Calculated properties

harmonic transition-state theory on RPBE//rev-vdW-DF2 gives cyclo[CH2CH2CH2CH2CH2CH2]_ads → cyclo[CH2CH2CH2CH2CH2CH]_ads + H_ads at the molybdenum (321) surface a log10 of the backward rate constant in s⁻¹ (300 °C, per site at unit coverages) of 0.2 and a log10 of the reaction probability per collision from the gas (300 °C) of -10.8. harmonic transition-state theory on RPBE//rev-vdW-DF2 gives the decomposition of surface-bound RuH(PF2)2(PF3) to surface-bound Ru(PF2)2(PF3) and hydrogen adatom on Ru(0001) (remark: a ligand is bound by another atom than usual) a log10 of the backward rate constant in s⁻¹ (300 °C, per site at unit coverages) of 12.5.